Calculated properties

formula	symmetry	system	theory	remark	result
gas-phase dissociative electron attachment e⁻ + MoCp(OMe)2 → MoCp(OMe) + OCH3⁻	-	-	ωB97M-V//ωB97X-D3(BJ)	not checked against measurements	0 K thermochemical threshold energy 1.80 eV
L12 Rh3Ta	-	-	r²SCAN + Boltzmann transport	this method missed its lab check	EMFP at 295 K (ρλ product / phonon-limited resistivity) 12.1 nm; current-weighted average mean free path of electrons at 295 K 14.2 nm
iridium oxide (IrO2)	P4_2/mnm	point defect Cu_O	DFT (r2SCAN)	a structure wasn't relaxed in its final electronic state	partial charge on copper from Bader analysis 0.51 e; local magnetic moment on Cu 0.0 μ_B; V_rel 6.0 Å^3; minimum Cu-O distance 2.04 Å; minimum Cu-Ir distance 2.27 Å
gaseous ZrOF2	-	name: difluorooxozirconium	ωB97X-D3(BJ)	-	ZPVE 0.171 eV